When a (1 1 0)-oriented surface of NbRe in #221 is calculated with DFT (PBE), the E_vac − EF is 4.57 eV.
We ran DFT (PBE) on a (1 0 1)-oriented surface of L10 PtCd and found that its E_vac − EF is 4.67 eV.
We ran r2SCAN meta-GGA on a (0 1 2)-oriented surface of Ba2Rh5B4 in #70 and found that its E_vac − EF is 2.70 eV.
When a (1 1 0)-oriented surface of Heusler LuPt2In is calculated with r2SCAN meta-GGA, the E_vac − EF is 3.99 eV.
When a (1 1 0)-oriented surface of B2 RhGa in #221 is calculated with r2SCAN meta-GGA, the E_vac − EF is 4.93 eV.
When a (1 1 0)-oriented surface of LaIrP in #109 is calculated with DFT (PBE), the E_vac − EF is 3.42 eV.
We ran r²SCAN+rVV10 on a (0 0 1)-oriented surface of GeRuSe in #61 and found that its E_vac − EF is 5.23 eV.
We ran r²SCAN+rVV10 on the (101) surface of Ba3PdO in Pnma and found that its E_vac − EF is 2.47 eV.